DFT results

Formula  Space group  System  Method  Remark  Result
tungsten cobalt nickel silicide WCo4NiSi9  R3m, #160  -1.2% [1-100] uniaxial strain  r²SCAN  -  unit-cell parameter a 3.756 Å; c 47.03 Å; crystal density 6.286 g/cm³; mean nearest-neighbor separation 2.280 Å; shortest Ni nearest-neighbour distance 2.319 Å; first-shell Ni bond distance (max.) 2.467 Å
Ta-Pd-Ag compound TaPdAg  I4mm, #107  -  r²SCAN  -  crystal density 13.32 g/cm³; mean nearest-neighbor separation 2.767 Å; unit-cell parameter a 3.375 Å; c 8.648 Å; Ta-site bond length averaged over the 10 nearest neighbours 2.810 Å
AuAlSiO4  I-4, #82  -  SevenNet-0+D3(BJ) (machine-learned potential)  without LO-TO splitting  maximum zone-center phonon frequency (no LO-TO splitting) 954 1/cm
Ta-V-Pt compound Ta5VPt2  P-4m2, #115  spin-restricted  GGA-PBEsol  -  density of states within about 0.4 eV of the Fermi energy 1.046 states/eV per atom; total energy referenced to the ferromagnetically initialised calculation 3.39 meV per V atom
strontium titanium ruthenium oxide Sr8TiRuO12  R-3, #148  -  MACE-MPA-0 (machine-learned potential)  -  lowest q = 0 optical phonon frequency ν_opt (minus sign if imaginary) 72.88 1/cm
Ag-Cu-Al compound Ag3CuAl4  Pmmm, #47  -  MS2  -  density of states within about 0.2 eV of the Fermi energy 0.350 states/eV per atom
NbPdNO  P4/nmm, #129  -  GGA-PBEsol  -  density of states within about 0.2 eV of the Fermi energy 0.545 states/eV per atom
Ca-Ir-In compound CaIr2In2  P2_1/m, #11  -  LDA  doubtful: it includes the strain energy of another functional's geometry  formation energy -0.18 eV per atom